unimolecular decomposition of PI2(g) to PI(g) and I(g) by ωB97M-V//ωB97X-D3(BJ) (remark: not checked against measurements) -> bond dissociation energy at 0 K 1.97 eV
gaseous Si(nBu)(NMe2)3 by PBE0-D3(BJ) -> dipole moment 0.32 D, HOMO energy -5.72 eV, theoretical HOMO-LUMO gap 5.46 eV, zero-point energy 976.4 kJ/mol, standard entropy at 298 K 607 J/(mol K), harmonic wavenumber of the strongest infrared band 2974 cm-1
Si36F8O68 model of FSG (SiOF) containing 7 atom % F, reaction Si-F + H2 → Si-H + HF of one molecule with one Si-F bond, one representative 1.59 Å bond, attacked Si coordinated by 1 F and 3 O, leaving F by 1 Si by r²SCAN on r²SCAN+rVV10 geometries (remark: not checked against measurements; the glass is a bond-switching model) -> energy of the molecule beside the bond before it reacts (relative to the free gas and the empty glass) -0.01 eV
ligand-exchange pathway from WCl5 + SiH2I2 to WCl4I + SiH2ClI in the gas phase by transition-state theory with Eckart tunneling on PBE0-D3(BJ)//ωB97X-D3(BJ) (remark: not checked against measurements; strong spin-orbit coupling is left out) -> log10 of the rate constant in cm³ molecule⁻¹ s⁻¹ (100 °C, high-pressure limit) -21.7, log10 of the rate constant in cm³ molecule⁻¹ s⁻¹ (200 °C, high-pressure limit) -20.4, log10 of the rate constant in cm³ molecule⁻¹ s⁻¹ (300 °C, high-pressure limit) -19.5, log10 of the rate constant in cm³ molecule⁻¹ s⁻¹ (400 °C, high-pressure limit) -18.8
MeSH adsorbed on bare C54-TiSi2(001), molecular adsorption, coverage 0.64 nm⁻² by rev-vdW-DF2 (remark: the thin slab distorts; the surface is metastable, as it has a lower form) -> shortest bond from adsorbate S to surface Ti 2.56 Å
ZrO2 (Pca2₁) doped with Ti at 9.38% of the cation sublattice, fully relaxed, one Zr29Ti3O64 SQS, lowest unconstrained polarization switching pathway found for 32 f.u. by DFT-r2SCAN (remark: not checked against measurements) -> switching barrier 16.6 meV per formula unit
polar orthorhombic (Pca21) ZrO2 with Sr on 3.12% of the cation sites and compensating vacancies on 1.56% of the O sites, (111) film at -2% biaxial strain, one quasi-random Zr31SrO63 cell, uniform polarization reversal with the polar and spacer layers swapping roles by DFT-PBEsol (remark: the same calculation in r2SCAN+rVV10 missed its lab check; real films switch at far lower fields) -> intrinsic coercive field from the path's steepest slope (forward) 7.0 MV/cm, intrinsic coercive field from the path's steepest slope (backward) 4.3 MV/cm
rhodium metal (space group Fm-3m, #225), vacancy-assisted diffusion of substitutional ruthenium on rhodium sites, path: the lowest for long-range travel by RPBE -> migration barrier 2.05 eV
reaction HfI* + H* → Hf* + HI* on Si-terminated HfSi(210) (axes b < c < a) by harmonic transition-state theory on r²SCAN+rVV10//rev-vdW-DF2 (remark: the same calculation in rev-vdW-DF2 missed its lab check on barriers; only an estimate, as no saddle converged) -> log10 of the forward rate constant in s⁻¹ (200 °C, per site at unit coverages) -17.3, log10 of the forward rate constant in s⁻¹ (300 °C, per site at unit coverages) -11.9, log10 of the forward rate constant in s⁻¹ (400 °C, per site at unit coverages) -8.1, log10 of the backward rate constant in s⁻¹ (300 °C, per site at unit coverages) 9.8
diamond-cubic Ge (space group Fd-3m), interstitial Ta by DD-RSH-CAM (remark: an unsure finite-size correction; a lower state may be missing; unreliable, as a larger cell changes the relaxation energy greatly; this method missed its lab check on levels) -> mean phonon energy (hole capture at charge 0) 18 meV
gas-phase reaction PMe2Br → PMe2 + Br by ωB97M-V//PBE0-D3(BJ) -> bond dissociation enthalpy at 298 K 290.5 kJ/mol, Gibbs energy of reaction at 298 K and 1 bar 251 kJ/mol, Gibbs energy of reaction at 500 K and 1 bar 224 kJ/mol, Gibbs energy of reaction at 700 K and 1 bar 197 kJ/mol
h-BN-like Al0.67Sc0.33N with 8.33% Ga substitution on the cation sublattice, layers constrained to be planar, epitaxial constraint: wurtzite-phase (0001), biaxial strain 0%, single quasirandom configuration, Al28Sc16Ga4N48 by DFT (LDA) (remark: not checked against measurements) -> energy relative to the wurtzite film 198.8 meV per formula unit
monoclinic hafnia, H_{i}-N_{O} associate, charge +1, spin 1/2, on the O site with 3 Hf at a mean 2.08 Å, about C1 symmetry, nucleus: H with 1 N at 1.03 Å and 1 Hf at 2.47 Å, part of the defect, 1.03 Å from the atom with the most spin by DFT-HSE06 (remark: this charge is never the stable one) -> principal ¹H hyperfine value (smallest in size) 3.97 MHz, principal ¹H hyperfine value (middle in size) -51.7 MHz, principal ¹H hyperfine value (largest in size) -90.5 MHz
zircon-type hafnium silicate, La_{Si} defect by DFT-HSE06 (remark: a charge may not be stable; not checked against measurements) -> zero phonon line (electron capture at charge 0) 5.00 eV, relaxation energy (electron capture at charge 0) 1.50 eV, mean phonon energy (electron capture at charge 0) 88 meV, lower bound on the Huang Rhys factor (electron capture at charge 0) 17.0, classical barrier to nonradiative capture (electron capture at charge 0) 2.04 eV, emission peak if radiative (electron capture at charge 0) 3.50 eV
pair of neutral K and Pd atoms in vacuum, lowest electronic state found, classical scattering, repulsive part of the potential, vs. center-of-mass energy by scalar-relativistic PBE0 (remark: not checked against measurements) -> momentum-transfer cross section (at 100 eV) 3.89 Å², momentum-transfer cross section (at 300 eV) 2.42 Å², momentum-transfer cross section (at 1000 eV) 1.33 Å², momentum-transfer cross section (at 3000 eV) 0.656 Å²
the reaction 3/2 [RhCl3]2(g) + 17/6 Si3H8(g) → Rh3Si4(s) + 9/2 SiCl2(g) + 34/3 H2(g) by ωB97M(2) with measured sublimation enthalpies and rev-vdW-DF2's formation energy of the solid (remark: the same calculation in ωB97M-V missed its lab check) -> reaction enthalpy at 298 K -13.54 eV
reaction TaCl5(g) + 11 SiH2Cl2(g) → TaSi2(s) + 9 SiHCl3(g) + 13/2 H2(g) by ωB97M-V with measured sublimation enthalpies and rev-vdW-DF2's formation energy of the solid (remark: this method missed its lab check) -> reaction enthalpy at 298 K -2.88 eV
monolayer MoS2 on a polar monolayer of CuInP2Se6, 2×2 on 1×1 cells, the polar layer strained to fit, the polar layer's dipole towards MoS2, which lies on its side with the Cu by optB86b-vdW (remark: not checked against measurements) -> valence band maximum relative to the vacuum above -5.505 eV, conduction band minimum relative to the vacuum above -4.426 eV
gas-phase reaction [In(OEt)3]2 → 2 In(OEt)3 by a collision-limit estimate on ωB97M(2)//PBE0-D3(BJ) (remark: not checked against measurements) -> log10 of an upper bound on the high-pressure rate constant in s⁻¹ (200 °C) -4.7, log10 of an upper bound on the high-pressure rate constant in s⁻¹ (300 °C) -0.2, log10 of an upper bound on the high-pressure rate constant in s⁻¹ (400 °C) 2.9
bare Cu(111) slab, reaction C4H9S* + NH3 → BuSH + NH2* at a full inhibitor layer of butanethiol (bound by BuSH → C4H9S* + ½ H2; 6.1 per nm²), surface cell area 1.48 nm², p = 10 Pa by transition-state theory on r²SCAN+rVV10 (remark: this method missed its lab check on layers' densities and losses) -> Arrhenius activation energy of desorption of the gaseous product (250 °C) 0.80 eV, log10 of the prefactor of desorption of the gaseous product in s⁻¹ (250 °C) 18.2, log10 of the rate constant of desorption of the gaseous product in s⁻¹ (250 °C) 10.5
InGaZnO4 (amorphous, low density, 4.75 g/cm³), O atom (bonded to 1 In and 2 Ga; 3.07 Å from the defect) at interstitial H (charge +1; as a hydroxyl; nearest metals Ga at 2.4 Å, In at 2.7 Å, Ga at 3.3 Å, Zn at 3.5 Å and Ga at 3.7 Å) by DFT-r2SCAN (remark: not checked against measurements; a learned potential made the glass; without the cell's charged background, about 0.2 eV higher per unit of positive charge; with the core hole its sign may differ) -> initial-state O 1s binding-energy shift (relative to its element's mean in the defect-free film) -0.21 eV, initial-state O 1s binding-energy shift (relative to the same atom without the defect) 0.04 eV
an isolated pair of neutral Ar and Ta atoms, lowest electronic state found, relative to the separate atoms by scalar-relativistic Hartree-Fock (remark: not checked against measurements; lacks spin-orbit coupling, which matters here) -> interaction energy (2.8 Å apart) 0.492 eV, interaction energy (3 Å apart) 0.384 eV, interaction energy (3.25 Å apart) 0.246 eV, interaction energy (3.5 Å apart) 0.154 eV
gaseous LaBr2, name: lanthanum dibromide by ωB97X-D3(BJ) -> harmonic wavenumber (mode 1 of 3 in ascending order) 42 cm-1, harmonic wavenumber (mode 2 of 3 in ascending order) 236 cm-1, harmonic wavenumber (mode 3 of 3 in ascending order) 260 cm-1
wurtzite zinc oxide, Ni_{Zn} defect, charge +1, spin 3/2, about C3v symmetry, nucleus: O with 4 Zn at 1.96 to 2.00 Å, 3.22 Å from the atom with the most spin by DFT-HSE06 -> principal ¹⁷O hyperfine value (smallest in size) 0.55 MHz, principal ¹⁷O hyperfine value (middle in size) 1.06 MHz, principal ¹⁷O hyperfine value (largest in size) 1.06 MHz, core-polarization part of the isotropic ¹⁷O hyperfine coupling -0.10 MHz